First-principles data

hydroxylated monoclinic HfO2(001), with 7.6 bridging OH per nm², then modified (added HF: 0.9 per nm²), recoil ejection of F from the surface, one trajectory with 8.409 eV imparted along the outward normal to F lying 0.08 Å below the uppermost atom and held to the surface by 1 F-Hf bond, 1.06 nm² surface cell at 0 K by r2SCAN molecular dynamics (remark: the fragment may still share charge with the slab where its flight was stopped) => F height change z(50.67 fs) − z(0) 3.55 Å
F-terminated α-Al₂O₃(0001) (10.2 F/nm²), ligand transfer F* + Hhfac → hfac* + HF, which hands hfac to a top Al atom (originally bonded to 2 O and 2 F), in-plane supercell area: 1.37 nm2 by HSE06-D3(BJ)//r2SCAN+rVV10 (remark: r2SCAN+rVV10 missed its lab check on barriers; a more strongly bound state lies off this path; the starting site has a lower form) => overall barrier including desorption (largest rise from any state to a later one) 0.77 eV
In on Al's site near the interface of amorphous Al2O3 on amorphous InGa3Zn2O8, 2.3 Å into the amorphous Al2O3 from interface 2, at a site bonded to 4 O by HSE06 hybrid DFT (remark: one site in one model; involves a charge at which the stack's own anions bond to each other; this method missed its lab check) => thermodynamic charge-state transition energy (+2/0) measured from the valence band top of amorphous InGa₃Zn₂O₈ 1.25 eV, EC − Et (+2/0, a-InGa₃Zn₂O₈) 1.61 eV, thermodynamic charge-state transition energy (+2/0) measured from the valence band top of amorphous Al₂O₃ 0.92 eV, EC − Et (+2/0, a-Al₂O₃) 4.52 eV
cubic BN in F4̄3m, cubic, Au in an interstitial position, lowest-energy structure on the migration pathway by HSE06 hybrid DFT (remark: not checked against measurements) => lowest principal value of the defect elastic dipole, q = +1, Fermi energy at the valence-band maximum (expansion positive) 46.6 eV, middle eigenvalue of the elastic dipole tensor, charge state +1, EF at the valence band maximum (positive for lattice expansion) 50.4 eV, largest principal elastic dipole component, q = +1, Fermi level referenced to and set at the VBM (positive sign for lattice dilation) 83.8 eV
CuAl2 in I4/mcm, cleavage on the (110) plane, C16 structure, cut between atomic planes 1.35 Å apart, with 1 Al per cell outermost on one side and 2 Al per cell on the other by PBEsol on rescaled r2SCAN geometries (remark: not checked against measurements) => relaxed W_sep (1×1 cell, total for the two surfaces) 2.62 J m⁻², rigid decohesion energy (sum over both surfaces, no relaxation) 2.70 J m⁻², σ_max of the rigid traction–separation curve (estimated at the r²SCAN peak position) 16.9 GPa
reaction Rh(MeCp)(chd)* → Rh(MeCp)* + chd* on Rh(111) precovered with 10.2 H per nm², 1.57 nm² cell, chd: 1,3-cyclohexadiene by harmonic transition-state theory on r2SCAN+rVV10//rev-vdW-DF2 (remark: the same calculation in rev-vdW-DF2 missed its lab check on clean surfaces' barriers; the saddle is mainly another motion than the bond's breaking; the slab's lower magnetic state isn't used; may be too fast, as any rise to the separated fragments isn't counted) => log10 of the forward rate constant in s⁻¹ at 200 °C -3.0, log10 of the forward rate constant in s⁻¹ at 300 °C -0.3, log10 of the forward rate constant in s⁻¹ at 400 °C 1.6
rutile SnO2 in P42/mnm, Mn on Sn's site, charge +1, spin 2, about C2v symmetry by r2SCAN on HSE06 geometries => summed spin population Σρ(Mn) 2.82 electrons, summed spin population Σρ(O) 1.18 electrons, summed spin population Σρ(Sn) 0.00 electrons
hydroxyl-terminated MgO(111) with 13.1 bridging OH groups per square nanometer, Cl atom (bonded to B; accepting 2 H bonds from O; one of 3 alike) of intact adsorbed BCl3, at a coverage of 1.09/nm² by HSE06 ΔSCF on r2SCAN+rVV10 geometries (remark: not checked against measurements; a bond of the surface opens) => Cl 2p3/2 binding energy shift relative to Cl bonded to B in gas-phase BCl₃ -5.26 eV
T-phase (P4mm) BaTiO₃ (001) layer between two grounded Fe (001) contacts, 16 cation planes thick, ending in TiO2 below and BaO above, bcc Fe strained to fit the film, abrupt single-domain model, polarized away from the top interface by r2SCAN+rVV10 (remark: not checked against measurements) => mid-film ε⊥ (vs. bulk clamped to the film's in-plane lattice) -0.3 %, average out-of-plane polar off-centering of cations relative to anions in the bulk 0.14 Å
interstitial O near SiO₂ on the (0001) and (000-1) faces of 4H-SiC, 5.0 Å deep in amorphous SiO₂, counted from interface 2 (C face (0001̄) of 4H-SiC), coordinated by 2 Si at charge 0, by 2 Si at charge -2 by r2SCAN meta-GGA (remark: one site in one model; includes a wider rearrangement of the stack; the defect moves or rebonds away from this site; not converged with the cell's size; its depth differs with its charge; the same calculation in HSE06 missed its lab check) => thermodynamic charge-state transition energy (-1/-2) measured from the valence band top of 4H-SiC 1.74 eV
a shorted capacitor of polar (Pca21) Hf0.5Zr0.5O2 (001) between N-ended TiN(111) electrodes, 8 cation planes thick, ordered alloy, rock-salt TiN strained to fit the film, abrupt single-domain model, polarization counted from cubic fluorite, with 1/2 O removed for each outermost cation at its top interface, polarized toward the top interface by RPBE on r2SCAN+rVV10 geometries (remark: not checked against measurements; an electrode reconstructed; an electrode reconstructed in the reference capacitor; includes any change in the interface's reconstruction) => uncorrected energy cost of removing oxygen from the stoichiometric interface, with O₂ at 0 K as reference 1.62 eV per O removed
amorphous InGaZnO_x (In/Ga/Zn molar ratio 1/2/1), O atom (bonded to 1 In and 2 Ga; 2.91 Å from the defect) at an O vacancy (charge 0; the missing O was bonded to 2 Ga and 1 Zn; nearest metals Ga at 1.6 Å, Ga at 1.9 Å, Zn at 2.6 Å, Ga at 3.0 Å and Ga at 3.1 Å) by r2SCAN meta-GGA (remark: such values missed their lab check; a learned potential made the glass) => C_Q (e²qQ/h) of ¹⁷O 3.95 MHz, η (EFG) 0.82
the reaction SiH4* → SiH3* + H* on Si-terminated TaSi2(10-12) precovered with 9.2 Cl per nm², 1.53 nm² cell by r2SCAN+rVV10//rev-vdW-DF2 (remark: the same calculation in rev-vdW-DF2 missed its lab check on clean surfaces' barriers; the layer has a lower arrangement that the search missed; the surface itself rearranges; the layer rearranges into a higher form than its reference, and a lower one may exist; may include a further rebuilding of the surface; the layer is metastable) => ETS relative to the gas-phase reactant 0.74 eV
F-43m 3C-SiC with Ti impurities filling 3.12% of the C sites (N_Ti = 1.5×10²¹ cm⁻³), neutral impurities periodically arranged on sites of 3m symmetry, undoped crystal's r2SCAN cell dimensions, no spin-orbit interaction by HSE06 on r2SCAN geometries (remark: not checked against measurements) => conduction band velocity renormalization v/v_undoped at the nominal Fermi level for one electron per dopant (corrected for Brillouin-zone folding) 0.71, spectral weight of the unfolded conduction band at the hypothetical EF for n = N_dopant 56 %, fraction of conduction-band weight on titanium at the level one electron per dopant would fill to 20 %, site-projected conduction-band weight (replaced atom, before doping, at the level reached with one electron per dopant) 0.9 %
single F atom inserted into amorphous Al₆₀Ti₄₀, in one cell, at the highest saddle of the easiest endless path, with nearby atoms Al 2.01, Al 2.04, Ti 2.06, Ti 2.26, Ti 2.30 Å away by r2SCAN meta-GGA (remark: a learned potential made the glass) => net Bader charge of the fluorine atom -1.02 e, estimated partial volume per F atom 7.8 Å3, ΔM_tot upon adding one F atom -0.66 μB, maximum host-atom displacement (Al atom) 0.51 Å
amorphous In-Ga-Zn oxide (In:Ga:Zn = 2:1:3), O atom (of a hydroxyl; neighbours Zn at 2.07 Å (which has 4 O), In at 2.18 Å (6 O), In at 2.38 Å (5 O); H at 0.972 Å; 0.97 Å from the defect) at interstitial H (charge -1; as a hydroxyl; nearest metals Zn at 2.5 Å, In at 2.5 Å, Zn at 2.5 Å, Zn at 2.6 Å and In at 2.7 Å) by LAK ΔSCF on r2SCAN geometries (remark: a learned potential made the glass; it may ionize in a larger cell; metals trap two of the electrons, and in HSE06 such forms are almost never as stable as charge +1; without the cell's charged background, about 0.2 eV higher per unit of positive charge) => XPS chemical shift ΔEb of the O 1s level relative to its mean in the defect-free film 1.55 eV
(W, N) co-doped anatase TiO₂ (1 W_Ti + 2 N_O in 16 f.u.), lowest in energy of the configurations tested, no applied stress, space group Pm by r2SCAN+rVV10 (remark: not checked against measurements) => ⟨Ti–X⟩ bond length 1.949 Å, min. Ti bond length 1.843 Å, Ti effective coordination number 5.9, greatest distance of any Ti atom from its ideal site 0.14 Å, ⟨W–X⟩ bond length 1.907 Å, min. W bond length 1.773 Å
low quartz (SiO₂), N–S complex (N_O–S_O), charge 0, spin 1/2, about C1 symmetry, nucleus: O with 2 Si at 1.60 to 1.61 Å, 5.37 Å from the atom with the most spin by DD-PBE0 on HSE06 geometries => ¹⁷O Fermi contact term -2.31 MHz, A_dip(¹⁷O) (A∥ = A_iso + 2A_dip) -1.06 MHz, ¹⁷O quadrupolar coupling constant CQ -5.52 MHz, ∫(ρ↑ − ρ↓) dV over the atom's Voronoi cell 0.006 electrons
3C-SiC in F-43m, Li on Si's site, charge -1, 2 unpaired electrons by r2SCAN + T-matrix (remark: not checked against measurements; the defect's scattering is probably a little low; a charged defect's resonance can depend on the cell's size; leaves out scattering by the defect's spin or reorientation; rough, as its electronic state depends on the k-points) => lowest frequency of resonant phonon scattering, identified from phase shifts, sharp or broad 13 THz
cubic Au in Fm3̄m, cubic, Co diffusion by exchange with a vacancy, substitutional on the Au site, paired with V_Au by r2SCAN meta-GGA (remark: this method missed its lab check on differences between solutes) => Q with thermal equilibrium vacancies 1.02 eV, diffusion activation energy at constant vacancy concentration 0.59 eV
a free-standing (101) film of 6 cation layers cut from tetragonal (P42/nmc) ZrO2, indexed on a 3.6 × 3.6 × 5.2 Å cell, bare, doped with 1 Sn for Zr per 45 Å² cell, dopants in the second cation layer by LDA on r2SCAN+rVV10 geometries (remark: not checked against measurements) => solution energy (taking up rutile SnO2 and giving off monoclinic ZrO2) 0.326 eV per Sn, doping-induced change in the vacuum level difference (dopant-side surface minus opposite surface) 0.01 eV
ZnO, Ag–S complex (Ag_Zn–S_O), lowest formation energy configuration for each q by HSE06 hybrid DFT (remark: not checked against measurements) => minimum principal component of the elastic dipole tensor for q = 0 (positive = expansive) 11.9 eV, middle principal value of the elastic dipole tensor Pij at q = 0 (positive = expands the crystal) 18.2 eV, largest principal value of the elastic dipole tensor in charge state 0 (positive for lattice expansion) 18.2 eV
aqueous conversion of [TeO3]²⁻ (trigonal pyramidal, singlet) to [TeO2(OH)2]²⁻ (seesaw, singlet), atom balance closed with H2O(liq) by PBE0-D3(BJ)/SMD//B3LYP-D4 with no outer waters (remark: not checked against measurements) => standard ΔG at 25 °C 12.3 kJ mol⁻¹
zinc blende ZnO co-doped with 25% Li and 25% Ga on the cation sites, fully relaxed Zn₂₄Li₁₂Ga₁₂O₄₈ supercell, one special quasi-random structure by DFT-LDA (remark: not checked against measurements) => relative energy with respect to the wurtzite phase 12.1 meV per formula unit
a free-standing (100) film of 6 cation layers cut from polar orthorhombic (Pca21) HfO2, polar axis c, 1×2 cell, bare, doped with 1 Si for Hf per 51 Å² cell, dopants in the second cation layer by r2SCAN+rVV10 (remark: this method missed its lab check; the doped film is only metastable; includes the doped film's leaving its phase with the dopants in the middle) => E_seg (vs. middle of the slab, negative = favorable) 0.107 eV per Si
amorphous indium zinc oxide with an atomic In:Zn ratio of 1:5, O atom (bonded to 1 In and 3 Zn; 3.11 Å from the defect) at an O vacancy (charge +2; the missing O was bonded to 1 In and 3 Zn; nearest metals Zn at 2.0 Å, Zn at 2.2 Å, Zn at 2.5 Å, In at 2.6 Å and In at 3.3 Å) by r2SCAN meta-GGA (remark: not checked against measurements; a learned potential made the glass; without the cell's charged background, about 0.2 eV higher per unit of positive charge; with the core hole its sign may differ) => initial-state ΔBE(O 1s) vs. the O mean in the defect-free film 0.21 eV, defect-induced initial-state shift in the O 1s binding energy of the same atom 0.15 eV
O interstitial near the Al₂O₃/GaN(0001) interface, interface 1: Ga-polar GaN (0001) vs. amorphous Al₂O₃, site 3.8 Å inside the Al₂O₃, bonded to 2 Al + 1 O when charged 0, to 3 Al when charged -2 by HISS (remark: one site in one model; a metastable level in HSE06; the same calculation in HSE06 missed its lab check) => 0/-1 CTL relative to the GaN VBM 1.76 eV, -1/-2 CTL relative to the GaN VBM 1.09 eV
Zn_5/graphene, prior to any reaction with the substrate by DFT (PBEsol) (remark: the same calculation in r2SCAN+rVV10 missed its lab check; a larger cell may hold a lower, longer shape) => relative energy of the upright or heaped isomer with respect to the flat-lying isomer -0.55 eV
a shorted capacitor of polar (Pca21) Hf0.5Zr0.5O2 (001) between Si-ended CoSi2(001) electrodes, 8 cation planes thick, ordered alloy, fluorite-type CoSi2 strained to fit the film, abrupt single-domain model, polarization counted from cubic fluorite, with 1/2 O added for each outermost cation at its top interface, polarized toward the top interface by RPBE on r2SCAN+rVV10 geometries (remark: not checked against measurements; the electrode is strained by up to 5.1%) => out-of-plane internal field E_int in the film (positive if parallel to the polarization) -2.1 MV/cm
the reaction SiH3N(CH3)2* → N(CH3)2* + SiH3* on Si-terminated C54-TiSi2(111) precovered with 3.9 (Cp) per nm², 1.82 nm² cell by harmonic transition-state theory on RPBE//rev-vdW-DF2 (remark: the layer has a lower arrangement that the search missed; the surface itself rearranges; the layer rearranges into a higher form than its reference, and a lower one may exist; getting through the layer probably has a higher barrier; may be too fast, as any rise to the separated fragments isn't counted) => log10 of the reactive uptake coefficient at 300 °C, excluding site blocking by the layer -25.2
amorphous indium gallium oxide with an atomic In:Ga ratio of 1:1, O atom (neighbours Ga at 1.87 Å (which has 4 O), In at 2.00 Å (4 O), In at 2.25 Å (5 O); 2.16 Å from the defect) at an O vacancy (charge +2; the missing O was bonded to 3 In and 1 Ga; nearest metals In at 2.3 Å, Ga at 2.4 Å, In at 2.6 Å, In at 2.8 Å and In at 3.8 Å) by r2SCAN meta-GGA (remark: such values missed their lab check; a learned potential made the glass) => C_Q (e²qQ/h) of ¹⁷O 6.94 MHz, η (EFG) 0.28
baddeleyite (ZrO₂), K-for-Zr substitution by DD-RSH-CAM => K off-site displacement, q = +1 0.64 Å